## cubic IrO2 (Pa-3)
r2SCAN meta-GGA results
reflectivity (450 nm): 19 %
reflectivity (550 nm): 18 %
reflectivity (633 nm): 30 %
reflectivity (650 nm): 33 %

## monoclinic Rh7Al3 (C2/m)
r2SCAN meta-GGA results
volume: 13.6 Å^3/atom

## TlInTiF6 (Cm)
r2SCAN+U results
average Tl Bader charge: 0.89 e
average In Bader charge: 0.97 e
average Ti Bader charge: 2.56 e
average F Bader charge: -0.74 e

## BaY(BO3)2 (R-3)
r2SCAN meta-GGA results
unsigned quadrupole coupling constant (QCC) of O: 1.57 MHz
highest zero-field quadrupole resonance frequency of the O nuclei: 0.418 MHz

## orthorhombic NiSbO2 (C222_1)
HSE06 hybrid DFT results
maximum absolute local magnetic moment on Ni (atomic-sphere integration): 1.04 μ_B

## orthorhombic W2Rh5Pt (Amm2)
r2SCAN meta-GGA results
real part ε1 of the complex permittivity for 633 nm light: 18
imaginary part of the dielectric function at 633 nm: 45

## Ti4GaC2Sb (P-6m2)
r2SCAN meta-GGA results
mean Bader atomic volume of titanium: 9.7 Å3
mean Bader atomic volume of gallium: 22.8 Å3
mean Bader atomic volume of carbon: 13.7 Å3
mean Bader atomic volume of antimony: 25.1 Å3

## pyrite-type PtSb2, 121Sb nuclear gamma resonance (NGR) spectrum
r2SCAN meta-GGA results
chemical isomer shift of antimony with respect to InSb: -0.26 mm/s
antimony nuclear quadrupole coupling e²Qq: -2.62 mm/s
Vzz(Sb): 5.97 ×10²¹ V/m²
asymmetry parameter of the electric field gradient at Sb: 0.00